DFT results

Within ωB97X-D3(BJ), gaseous SiClBr2I⁻ (doublet, anion of: dibromochloroiodosilane) is found to have a Cl Hirshfeld spin population of 0.04, a minimum Br atomic spin population (Hirshfeld) of 0.06, a maximum Hirshfeld Nα − Nβ on one Br atom of 0.20 and an I Hirshfeld spin population of 0.32.

Within ωB97X-D3(BJ), gaseous SiOClBr⁺ (doublet, cation of: bromochlorooxosilicon) is found to have a Cl Hirshfeld spin population of 0.03 and a Br Hirshfeld spin population of 0.04.

gaseous MoCpCl(CO)2⁻ (doublet, anion of: dicarbonylchloro(cyclopentadienyl)molybdenum) was studied in ωB97X-D3(BJ), where its Cl Hirshfeld spin population equals 0.08 and its sum of the C and O Hirshfeld spin populations in each carbonyl ligand equals 0.09.